Computed values

RbPH (P1, no. 1) was studied in AM05, where its hole mass (harmonic mean over directions) equals 2.566 m_e.